| Compound | Case | Functional | Remark | Isotropic ⁶⁹Ga hyperfine coupling a [MHz] | Axial ⁶⁹Ga hyperfine coupling b (A∥ = a + 2b) [MHz] |
|---|---|---|---|---|---|
| hexagonal GaN | complex formed by the nitrogen vacancy and manganese on the gallium site (VN–MnGa), charge +3, spin 2, about Cs symmetry, nucleus: Ga with 4 N at 1.93 to 1.99 Å, 3.12 Å from the atom with the most spin, mean of 2 alike | DD-PBE0 on HSE06 geometries | the isotropic part lacks core polarization | 15.9 | 1.24 |
| beta-Ga2O3 | complex formed by the oxygen vacancy and indium on the gallium site (VO–InGa), charge +1, spin 1/2, on the Ga site with 4 O at a mean 1.84 Å and the O site with 3 Ga at a mean 1.91 Å, about Cs symmetry, nucleus: Ga with 6 O at 1.92 to 2.08 Å, 3.53 Å from the atom with the most spin, mean of 2 alike | r2SCAN on HSE06 geometries | this charge is never the stable one; the isotropic part lacks core polarization; in a test radical the isotropic part was over 25% off the all-electron value | 28.4 | 1.10 |